Computed values

At the r2SCANh level, tetragonal CuGa$_2$SbS$_2$ (No. 119) shows a calculated band gap of 0.27 eV.

At the ωB97X level, Mg2NiPdO6 (R3) shows a calculated band gap of 7.86 eV.

According to r2SCAN+SOC, monoclinic Hf$_2$WAl$_2$Ga (No. 12) (+6.75% shear deformation between [001] and [010]) has a calculated band gap of 0.00 eV.

According to GGA-PBEsol, tetragonal ReRh$_5$Ni$_2$ (No. 139) has a calculated band gap of 0.00 eV.

At the DFT-LDA level, monoclinic C$_6$H$_4$N$_2$Se (No. 14) (1.5 GPa) shows a calculated band gap of 3.06 eV.

At the HSE06 hybrid DFT level, trigonal Ga$_4$NP$_2$As (No. 156) (P3m1 atomic arrangement with 30% mixed pairs) shows a calculated band gap of 0.00 eV.

At the TASK level, YInCu2Te4 (P2/m) shows a calculated band gap of 0.44 eV.

At the HSE06 hybrid DFT level, trigonal MnBeSeTe (No. 156) shows a calculated band gap of 1.08 eV.

According to rev-vdW-DF2, TaMo4Se10 (P1) (at 3 GPa) has a calculated band gap of 0.00 eV.

According to HSE06 hybrid DFT, tetragonal calcium zirconium trioxide (CaZrO$_3$) (No. 140) (in the SrZrO$_3$ lattice) has a calculated band gap of 5.33 eV.

At the GGA-PBEsol level, monoclinic CrV$_3$P$_4$ (No. 6) ((001) in-plane biaxial strain of -1%) shows a calculated band gap of 0.00 eV.

At the GGA-PBEsol level, orthorhombic Zr$_3$AlN (No. 63) (+1.6% (010) biaxial strain, out-of-plane dimension fixed) shows a calculated band gap of 0.00 eV.